In vacancy close to the interface between Al2O3 and the cation-terminated (001) surface of In0.5Ga0.5As, at a depth of 0.3 Å in In0.5Ga0.5As from interface 2 with Al2O3, bottom In0.5Ga0.5As(001) face with cation termination, site with bonds to 2 As and 3 O / r²SCAN (remark: one site in one model; one charge is only metastable; includes a wider rearrangement of the stack; the same calculation in HSE06 missed its lab check) / thermodynamic charge transition level ε(-2/-3) referenced to the In0.5Ga0.5As valence band maximum: 0.57 eV